Calculated properties

At the r2SCAN+rVV10//rev-vdW-DF2 level, C₂H₂ on Al-terminated γ-TiAl(110) (remark: the same calculation in rev-vdW-DF2 missed its lab check on binding energies; the slab's lower magnetic state isn't used) shows a harmonic Gibbs free energy of adsorption at 10 Pa and 200 °C of -1.62 eV, a harmonic Gibbs free energy of adsorption at 10 Pa and 300 °C of -1.36 eV and a harmonic Gibbs free energy of adsorption at 10 Pa and 400 °C of -1.10 eV.
At the ωB97M-V//ωB97X-D3(BJ) level, the gas-phase dissociative ionization e⁻ + Hf(OMe)4(AsH3) → Hf(OMe)4 + AsH3⁺ + 2 e⁻ (remark: not checked against measurements) shows a 0 K thermochemical limit for the reaction of 9.78 eV.
At the r2SCAN+rVV10 level, one N2 molecule in amorphous SiO₂ (OH/Si = 1/6, modeled as Si₃₆O₇₅H₆) (at one cell's lowest site, centred 3.01 Å from the nearest atom of the undisturbed glass, closest contact N to O 3.02 Å, at rest) (remark: the glass is a bond-switching model) shows a total Bader charge of the molecule of -0.01 e, an intramolecular bond length of 1.112 angstrom, a Δr_max of the host atoms of 0.08 angstrom and a host strain energy of 0.01 eV.
According to HSE06, the point defect Pᵢ in ordered Ge₀.₂₅Si₀.₇₅ in P4̄m2 (an ordered alloy) (remark: a lower state may be missing; a charge may not be stable; this method missed its lab check on levels) has a ZPL energy for electron capture by the +1 charge state of 0.46 eV, a reorganisation energy λ for electron capture by a centre of charge +1 of 0.12 eV, an average phonon energy for electron capture in charge state +1 of 28 meV, a configuration-coordinate crossing-point barrier for electron capture by the +1 charge state of 0.23 eV, a PL band maximum ħω_max for radiative capture of a CBM electron in charge state +1 of 0.34 eV and an emission FWHM at room temperature for electron capture in charge state +1 of 0.20 eV.
At the r²SCAN level, the point defect Pᵢ in ordered Sc₀.₁₂₅Al₀.₈₇₅N in Cm (an ordered alloy) (remark: this charge state isn't settled) shows a minimum P–N interatomic distance in charge state +3 of 1.67 angstrom, a minimum P–N interatomic distance in charge state 0 of 1.66 angstrom and a minimum P–N interatomic distance in charge state -1 of 1.66 angstrom.
According to LAK on r2SCAN geometries, InGaZnO4 (R3m) with Zr on 25% of the Zn sites (3.1×10²¹ cm⁻³) (crystal with Ga and Zn in separate layers, periodic array of neutral dopants, at the undoped r2SCAN lattice, no spin-orbit coupling) (remark: the same calculation in HSE06 missed its lab check) has a theoretical energy gap change of the dopant-free host with an equal number of excess electrons in a homogeneous neutralizing background of 0.035 eV, an absorption-edge blueshift for the pristine host with as many added electrons and a uniform compensating background of 2.733 eV, an electron optical mass in the jellium-doped pure host at equal carrier density of 0.771 m_e and an intraband plasma frequency of the pure host at equal electron doping with a homogeneous neutralizing background of 3.31 eV.
At the rev-vdW-DF2 level, AlH3 in R-3c (remark: not checked against measurements) shows a Gibbs formation energy at 200 °C under 1 bar H₂, from solid Al, harmonic phonons of 0.206 eV/atom, a Gibbs formation energy at 300 °C under 1 bar H₂, from solid Al, harmonic phonons of 0.259 eV/atom and a Gibbs formation energy at 400 °C under 1 bar H₂, from solid Al, harmonic phonons of 0.312 eV/atom.
According to LAK on r2SCAN geometries, an O atom (of a hydroxyl; neighbours Ga at 1.89 Å (which has 4 O), Zn at 2.19 Å (5 O); H at 0.966 Å; 0.97 Å from the defect) at interstitial H (charge -1; as a hydroxyl; nearest metals Ga at 2.4 Å, Zn at 2.7 Å, Ga at 2.9 Å, In at 3.1 Å and In at 3.2 Å) in In-Ga-Zn oxide (amorphous, 1:3:2 metal atomic ratio) (remark: such values missed their lab check; a learned potential made the glass; metals trap two of the electrons, and in HSE06 such forms are almost never as stable as charge +1; includes a lasting rearrangement of the glass) has a nuclear quadrupole coupling constant C_Q of ¹⁷O of -7.19 MHz and an asymmetry parameter of the nuclear quadrupole interaction of 0.63.